Within optB86b-vdW, Ta2Te3 in C2/m is found to have a ρ_calc of 9.44 g/cm³, a ΔE vs. competing phases of -11 meV/atom and an electronic DOS g(E_F) of 0.48 per eV per atom.

Within hybrid DFT (HSE06), the lanthanum yttrium copper oxide La7YCu16O32 in C2 is found to have a ρ_calc of 6.48 g/cm³ and a ΔE vs. competing phases of 10 meV/atom.

Within r²SCAN+U, Li2Mn5Si5O16 in P1 is found to have a ρ_calc of 3.10 g/cm³ and a ΔE vs. competing phases of 52 meV/atom.

Within DFT (r2SCAN), the Sc-Zr compound Sc3Zr in Pm-3m is found to have a ρ_calc of 3.88 g/cm³, an atomisation energy per atom of 4.36 eV/atom and an electronic DOS g(E_F) of 1.503 per eV per atom.

Within DFT (r2SCAN), MgCu2-type YNi2 is found to have a ρ_calc of 7.58 g/cm³, a ΔE vs. competing phases of 5 meV/atom, an atomisation energy per atom of 4.83 eV/atom and an electronic DOS g(E_F) of 0.39 per eV per atom.

AsTeSe2 in P1 was studied in optB86b-vdW, where its ρ_calc equals 5.06 g/cm³ and its ΔE vs. competing phases equals 101 meV/atom.

Within DFT (r2SCAN), AgV3O8 in P21/m is found to have a ρ_calc of 4.32 g/cm³, a ΔE vs. competing phases of -10 meV/atom and an atomisation energy per atom of 5.53 eV/atom.

Within DFT (r2SCAN), BaPbBi4Nb4O18 in Amm2 is found to have a ρ_calc of 7.85 g/cm³, a ΔE vs. competing phases of 11 meV/atom and an atomisation energy per atom of 5.55 eV/atom.

Within DFT (r2SCAN), the zirconium nitride Zr5N6 in P6_3/mcm is found to have a ρ_calc of 6.30 g/cm³, a ΔE vs. competing phases of 106 meV/atom, an atomisation energy per atom of 6.96 eV/atom and an electronic DOS g(E_F) of 0.19 per eV per atom.

the barium gold arsenide BaAuAs in P6_3/mmc was studied in DFT (r2SCAN), where its ρ_calc equals 8.22 g/cm³, its ΔE vs. competing phases equals -148 meV/atom, its atomisation energy per atom equals 3.85 eV/atom and its electronic DOS g(E_F) equals 0.04 per eV per atom.

Within DFT (r2SCAN), La36W5SbO72 in P-1 is found to have a ρ_calc of 6.53 g/cm³, a ΔE vs. competing phases of 8 meV/atom, an atomisation energy per atom of 6.87 eV/atom and an electronic DOS g(E_F) of 0.22 per eV per atom.

Within DFT (r2SCAN), B2 FeCo is found to have a ρ_calc of 8.34 g/cm³, a ΔE vs. competing phases of -21 meV/atom, an atomisation energy per atom of 4.91 eV/atom and an electronic DOS g(E_F) of 0.32 per eV per atom. As measured, it has a density of 8.2 g/cm³ (wairauite).

the nickel manganese telluride Ni2MnTe3 in P2_1/m was studied in r²SCAN+rVV10, where its ρ_calc equals 6.95 g/cm³, its ΔE vs. competing phases equals 48 meV/atom, its atomisation energy per atom equals 3.72 eV/atom and its electronic DOS g(E_F) equals 0.64 per eV per atom.

Within DFT (r2SCAN), the rubidium platinum germanide RbPt10Ge4 in P4/mmm (spin-restricted) is found to have a ρ_calc of 11.14 g/cm³, an atomisation energy per atom of 5.04 eV/atom and an electronic DOS g(E_F) of 0.713 per eV per atom.

the sodium barium tantalum oxide Na2BaTa2O7 in I4/mmm was studied in r²SCAN+rVV10, where its ρ_calc equals 6.72 g/cm³, its ΔE vs. competing phases equals 36 meV/atom and its atomisation energy per atom equals 6.38 eV/atom.

the rhodium boride Rh7B3 in P6_3mc was studied in revTPSS, where its ρ_calc equals 10.96 g/cm³ and its electronic DOS g(E_F) equals 1.02 per eV per atom. Measurements on Rh7B3 (P63mc) find a density of 10.823 g/cm³ (X-ray).